Calculated properties

1. HF/Ge(100) at a coverage of 6.3 HF per nm² (starting from the clean p(2×2) buckled-dimer surface), recoil ejection of GeF2 from the surface, kick along the outward normal to the group GeF2 as a whole, which has 2 Ge-Ge bonds to the surface and whose Ge lies 3.38 Å below the highest atom, 1.28 nm² cell at 0 K, one trajectory after a recoil of 3.928 eV: r²SCAN molecular dynamics normal kinetic energy of GeF$_{2}$ at 391.3 fs 0.23 eV, normal kinetic energy of GeF$_{2}$ at 470.8 fs 0.20 eV, normal kinetic energy of GeF$_{2}$ at 557.8 fs 0.18 eV